Crystal & Space group & System & Method & Remark & Result & lab value \\
\hline
ScLuF6 & P2/m & - & PBEsol & - & calculated density 5.404 g/cm³; avg. NN distance r$_{NN}$ 2.134 angstrom; cell parameter a 4.158 angstrom; lattice constant b 3.780 angstrom; c 6.527 angstrom; β angle of the conventional unit cell 90.22 degrees & - \\
C1 Si7 & P$\bar{4}$3m & - & PET-OMat-S (machine-learned potential) & - & K$_0$ 102 GPa & - \\
As5 Ga8 P3 & P2 & [100] axis strained uniaxially by -2.25% & PBEsol & - & directionally averaged hole effective mass (harmonic mean) 0.132 m₀; energy difference ΔE with respect to the unstrained lattice 4.522 meV atom⁻¹; uniaxial stress (tension positive) -2.904 GPa & - \\
Co6 Hf1 Si6 Zr2 & C2/m & +3% equibiaxial strain in (100) & SevenNet-l3i5 (machine-learned potential) & - & energy difference ΔE with respect to the unstrained lattice 17.68 meV atom⁻¹; mean in-plane normal stress in the tension-positive convention 6.843 GPa & - \\
CsLuS2 & R-3m & - & revTPSS & - & V/N 25.5 A^3/atom & - \\
O4 Si1 Ti1 & F$\bar{4}$3m & - & PBE & - & calculated density 1.850 g/cm³; avg. NN distance r$_{NN}$ 1.662 angstrom; cell parameter a 7.951 angstrom; mean distance d$_{avg}$ of the 4 nearest atoms from the Ti site 1.810 angstrom & - \\
Cl1 O4 P1 Sb4 & C2/m & - & HSE06@PBE & - & theoretical energy band gap 0.65 eV & - \\
Al2B3N4P & Imm2 & +2.25% shear strain between [001] and [100] & PBE & - & energy difference ΔE with respect to the unstrained lattice 2.853 meV atom⁻¹; shear stress τ 4.561 GPa & - \\
Ba1 Mg2 Sb2 & Cmc2$_1$ & - & PBEsol & - & formation enthalpy -0.70 eV/atom & - \\
Fe7 Ru1 & P$\bar{6}$m2 & external pressure of 4 GPa & rev-vdW-DF2 & doubtful & theoretical energy band gap 0.00 eV & - \\
L12 PtFe3 & Pm-3m & - & r2SCAN+rVV10 & - & DOS near E$_F$ (about ±0.2 eV) 0.958 states/eV per atom; ⟨v$_F$⟩ 3.055 10⁵ m/s; spin polarisation in the vicinity of the Fermi level -79.74 %; maximum atom-resolved spin moment 3.056 μ_B & ordered moment = 2.7 μB (Cu3Au type, for Fe, 4.2 K, atomically ordered) \\
SnGe & P63/mmc & - & PET-OMat-S (machine-learned potential) & - & V/N 25.4 A^3/atom & - \\
Al1 Cu1 O2 & P4mm & keeping the CuGaO$_2$ lattice & LDA & - & DOS near E$_F$ (about ±0.2 eV) 0.312 states/eV per atom; ⟨v$_F$⟩ 5.048 10⁵ m/s & - \\
As1 Br1 Mo1 & P$\bar{6}$m2 & - & TPSS & doubtful: it includes the strain energy of another functional's geometry & formation enthalpy 0.04 eV/atom & - \\
YMn2GeC & Cmcm & no spin & PBEsol & - & DOS near E$_F$ (about ±0.4 eV) 0.955 states/eV per atom; E − E$_{FM}$ (FM-initialized reference) 71.75 meV per Mn atom & - \\
anti-ReO3 Cu$_3$N & - & [001] axis strained uniaxially by -2.4% & PBEsol & - & theoretical energy band gap 0.00 eV & unstrained Cu3N (anti-ReO3, Pm-3m): optical gap = 1.92 eV (UV-vis absorption) \\